Zn2SSe (Cm) (Cm order with 61% unlike pairs) was studied in GGA-PBEsol, where its calculated band gap Eg equals 1.6 eV.

Within r²SCAN, the Co-Cu-Al compound Co4CuAl5 (R-3m) (+1% biaxial strain in the (0001) plane) is found to have a calculated band gap Eg of 0.0 eV.

lanthanum platinum oxide (La3Pt2O7) (I4/mmm) was studied in r2SCAN+rVV10, where its calculated band gap Eg equals 0.0 eV.

Within DFT-LDA, YAgAl (P-62m) is found to have a calculated band gap Eg of 0.0 eV.

2H-TaS2 (P63/mmc) was studied in GW (G₀W₀@PBE), where its calculated band gap Eg equals 0.0 eV.

Ba5Sb2OTe (P4/mmm) was studied in r2SCAN0, where its calculated band gap Eg equals 1.9 eV.

Within PBEsol+DMFT, the Mn-Pd-Ni compound MnPd2Ni6 (C2/m) is found to have a calculated band gap Eg of 0.0 eV.

Sn6H16O4P2 (P-1) (+1.5% biaxial strain in the (100) plane) was studied in TM, where its calculated band gap Eg equals 2.7 eV.

strontium tin telluride (Sr3SnTe4) (Pmm2) (-1% uniaxial strain along [001]) was studied in r²SCAN, where its calculated band gap Eg equals 1.1 eV.

Sn3S2Se2Te2 (P3m1) was studied in HSE06+D3(BJ), where its calculated band gap Eg equals 0.0 eV.

tetragonal BaTiO3 was studied in GW (G₀W₀@PBEsol), where its calculated band gap Eg equals 3.4 eV. As measured, it has a band gap of 3.05 eV (ceramic, 298 K).

rock-salt InAs (Fm-3m) was studied in MS0, where its calculated band gap Eg equals 0.0 eV. Experimentally, InAs (phase not stated) has a band gap of 0.36 eV (typical value).